Computed values

* amorphous InGaZnO4 of low density (4.75 g/cm³), In atom (bonded to 5 O; 2.49 Å from the defect) at an O vacancy (charge +2; the missing O was bonded to 3 In; nearest metals In at 2.3 Å, In at 2.5 Å, In at 2.7 Å, Ga at 3.2 Å and Ga at 3.6 Å): LAK on r2SCAN geometries (remark: such values missed their lab check, which had only other elements; a learned potential made the glass) ¹¹⁵In quadrupolar coupling constant C_Q -222 MHz